crystal & case & method & remark & Gibbs energy of reaction at 25 °C [kJ/mol] \\
\hline
aqueous reaction HOOCCOOH + Zr(OH)3(OZr(OH)3) → Zr(OH)3(OC(O)(C(O)(OH))) + Zr(OH)4 & solutes in molecular (undissociated) form, 1 M in pure water, implicit solvation only & ωB97M-V/C-PCM//B3LYP-D4 & checked against only a few measurements & 7.8 \\